First-principles data

## a-InGaZnO4, O atom (neighbours Ga at 1.86 Å (which has 3 O), Zn at 1.93 Å (4 O), In at 2.07 Å (6 O); 3.41 Å from the defect) at an O vacancy holding one H (charge 0; as H on metal; the missing O was bonded to 1 In, 1 Ga and 1 Zn; nearest metals Ga at 1.9 Å, Zn at 1.9 Å, In at 2.5 Å, Ga at 2.6 Å and In at 2.9 Å)
r²SCAN results
remark: not checked against measurements; a learned potential made the glass; it may ionize in a larger cell; this form is never the stable one in HSE06
isotropic ¹⁷O hyperfine coupling: -29.6 MHz
principal ¹⁷O hyperfine value (smallest in size): -16.6 MHz
principal ¹⁷O hyperfine value (middle in size): -17.0 MHz
principal ¹⁷O hyperfine value (largest in size): -55.4 MHz

## amorphous oxide of Ga and Zn in the atomic ratio 1:5, O atom (neighbours Zn at 1.87 Å (which has 2 O), Zn at 1.89 Å (4 O), Zn at 1.89 Å (4 O); 5.05 Å from the defect) at an O vacancy holding one H (charge 0; as H on metal; the missing O was bonded to 2 Ga and 1 Zn; nearest metals Ga at 1.7 Å, Zn at 2.0 Å, Ga at 2.9 Å, Zn at 3.0 Å and Zn at 3.3 Å)
LAK on r2SCAN geometries results
remark: not checked against measurements; a learned potential made the glass; it may ionize in a larger cell; this form is never the stable one in HSE06
isotropic ¹⁷O hyperfine coupling: -57.0 MHz
principal ¹⁷O hyperfine value (smallest in size): -50.6 MHz
principal ¹⁷O hyperfine value (middle in size): -50.9 MHz
principal ¹⁷O hyperfine value (largest in size): -69.5 MHz

## non-crystalline In–Ga–Zn oxide with [In]:[Ga]:[Zn] = 2:3:1, O atom (neighbours Ga at 1.81 Å (which has 3 O), Ga at 1.88 Å (4 O), Ga at 2.07 Å (4 O); 1.85 Å from the defect) at an O vacancy holding one H (charge 0; as H on metal; the missing O was bonded to 1 In and 2 Ga; nearest metals Ga at 1.7 Å, In at 2.2 Å, Ga at 2.4 Å, Ga at 3.4 Å and Ga at 3.8 Å)
r²SCAN results
remark: not checked against measurements; a learned potential made the glass; this form is never the stable one in HSE06
isotropic ¹⁷O hyperfine coupling: -57.8 MHz
principal ¹⁷O hyperfine value (smallest in size): -44.5 MHz
principal ¹⁷O hyperfine value (middle in size): -45.3 MHz
principal ¹⁷O hyperfine value (largest in size): -83.7 MHz